We ran LDA on r²SCAN+rVV10 geometries on an antipolar Pbca ZrO2 (100) slab in vacuum (6 cation layers) (indexed on a 10.1 × 5.3 × 5.1 Å cell, with 3 H2O taken up on each face per 27 Å² cell) (remark: not checked against measurements) and found that its E_rel w.r.t. monoclinic P21/c bulk and H2O(g) at 0 K is -251.6 meV per cation and its total energy of the corresponding bulk phase relative to the bulk m-phase (P21/c) is 26.4 meV per cation.
We ran r²SCAN on r²SCAN+rVV10 geometries on a vacuum-separated HfO2 (001) slab containing 6 cation layers and constructed from the monoclinic structure (space group P21/c) (with 2 H2O taken up on each face per 26 Å² cell) (remark: not checked against measurements) and found that its E_rel w.r.t. monoclinic P21/c bulk and H2O(g) at 0 K is -22.9 meV per cation.
We ran r²SCAN on r²SCAN+rVV10 geometries on a free-standing Hf0.5Zr0.5O2 slab (parent phase: tetragonal P42/nmc, orientation: (112), cation layers: 8) (indexed on a 3.6 × 3.6 × 5.2 Å cell, Hf and Zr in alternate planes, with 2 H2O taken up on each face per 37 Å² cell) (remark: not checked against measurements; it may have no barrier to the lower form; only metastable) and found that its E_rel w.r.t. monoclinic P21/c bulk and H2O(g) at 0 K is 171.5 meV per cation.